Calculated properties

1. SnPb3SeTe3 (#123), +3% (001) biaxial strain: GFN1-xTB (tight binding) energy relative to the unstrained cell 45.60 meV/atom, mean in-plane stress, positive in tension 8.062 GPa
2. BaPd2Sn (R-3m): HSE06 hybrid DFT formation energy -0.85 eV/atom
3. Ga2NAs (P3m1), +1% biaxial strain in the (11-20) plane: DFT (PBEsol) lowest optical phonon at the zone centre (negative if imaginary) 47.51 cm⁻¹
4. Mo3W5 (C2): rSCAN computed band gap 0.00 eV
5. Al4N3P (Cm), +2.25% shear strain between [010] and [100]: DFT (PBEsol) (remark: without LO-TO splitting) highest zone-center phonon 641 cm-1
6. NaNCO (#63): r2SCAN meta-GGA lowest optical phonon at the zone centre (negative if imaginary) 91.14 cm⁻¹, mean electronic relative permittivity 2.291, long-wavelength refractive index (mean over directions) 1.513
7. TiZnN2 (#122): optB88-vdW (remark: doubtful: it includes the strain energy of another functional's geometry) formation energy -1.03 eV/atom
8. Cu2NiSr (#160): DFT (PBEsol) resistivity times mean free path, ρλ (mean over directions) 13.67 10⁻¹⁶ Ω m², resistivity times mean free path, ρλ (in the basal plane) 11.24 10⁻¹⁶ Ω m², resistivity times mean free path, ρλ (along c) 24.05 10⁻¹⁶ Ω m², Poisson's ratio (Hill average) 0.304, longitudinal speed of sound in a polycrystal 4.252 km/s, transverse speed of sound in a polycrystal 2.255 km/s
9. Mn2N (#194), +2.4% (0001) biaxial strain: HSE12s density of states within about 0.2 eV of the Fermi level 0.308 states/eV per atom, energy relative to the unstrained cell 15.94 meV/atom, mean in-plane stress, positive in tension 11.18 GPa
10. ordered Sn0.625Si0.375 (#8): MS0 (remark: doubtful: it includes the strain energy of another functional's geometry) formation energy 0.19 eV/atom
11. Sc2SbBi (#194), at 4 GPa: HSE06 hybrid DFT (remark: without LO-TO splitting) highest zone-center phonon 276 cm-1
12. InNbHfC (#164): rVV10 formation energy -0.54 eV/atom
13. Al5AsSb4 (I-4): PET-OMat-S+D3(BJ) (machine-learned potential) formation energy -0.12 eV/atom
14. Ga3P2As (P3m1), -2.25% biaxial strain in the (0001) plane: WC volume 20.7 Å³/atom
15. Cu2Ti (#191): BEEF-vdW density of states within about 0.2 eV of the Fermi level 0.811 states/eV per atom, mean Fermi velocity 3.720 10⁵ m/s
16. ZnSiN2 (#122), +2% (110) biaxial strain: HSE06 hybrid DFT lattice constant a 4.468 Å, lattice constant c 8.454 Å, density 4.784 g/cm³, mean distance to the nearest neighbour 1.828 Å, shortest distance from Si to its first shell of neighbours 1.755 Å, longest distance from Si to its first shell of neighbours 1.764 Å